Calculated properties

Crystal & Space group & System & Theory & Remark & Result \\
\hline
MgInAlO4 & Imma & - & HSE06@PBE & - & calculated largest energy gap near the Fermi level 4.297 eV; calculated HOMO-LUMO gap 4.297 eV \\
ordered In$_{0.5}$Al$_{0.5}$GaO$_3$ & Cm & neutral Vac$_\text{Ga}$ defect (site 2 of 2), 30-site supercell & DFT (r2SCAN) & - & total magnetic moment per cell 3 μ_B; maximum local spin moment 0.623 μ_B \\
SiSn & I-4m2 & B substituting for Si (next to 4 Si), 6.67% B & PBEsol+D3 & doubtful & DOS near E$_F$ (about ±0.4 eV) 0.179 states/eV per atom \\
In$_2$Ga$_4$Se$_3$S$_3$ & Cm & nanosheet, 2 monolayers & PBE+D3(BJ) & doubtful & valence band maximum below the vacuum level 5.85 eV \\
ordered AlAs$_{0.5}$P$_{0.5}$ & P2$_1$/m & - & LAK & - & volume per atom 22.9 Å³ per atom \\
MnCoPdNi & Pmm2 & - & DFT (PBE) & - & softest optical mode frequency at q = 0 (negative if unstable) 124.3 cm⁻¹ \\
CdO (110) & Fm-3m & 8.3-Å-thick slab & DFT (r2SCAN) & - & nearest-neighbor distance averaged over all atoms 2.297 angstrom; height difference between the highest and lowest nuclei in the film 6.520 angstrom; separation of the closest pair of atoms 2.272 angstrom \\
ordered In$_{0.5}$Ga$_{0.5}$Se & R3m & nanosheet, 4 monolayers & PBE+D3(BJ) & - & cleavage energy E$_{cl}$ 0.31 J m-2 \\
ordered CdS$_{0.5}$Se$_{0.5}$ & P-4m2 & neutral Vac$_\text{Se}$ defect, 32-site supercell & r2SCAN+rVV10 & - & calculated largest energy gap near the Fermi level 1.856 eV; calculated HOMO-LUMO gap 1.856 eV \\
Ga5AlAs5Sb & P3m1 & - & GFN1-xTB (tight binding) & - & elastic stiffness c44 21.63 GPa; polycrystalline Poisson's ratio ν (Hill average) 0.310; empirically predicted hardness H$_V$ 3.771 GPa \\
ScGaAl2O6 & R3 & - & DFT (PBEsol) & - & transverse elastic wave velocity in the polycrystal 4.864 km/s; Debye temperature (elastic) 762.3 K \\
NiCu$_3$ & Pmmm & - & PET-OMat-S (machine-learned potential) & - & heat of formation 0.01 eV/atom \\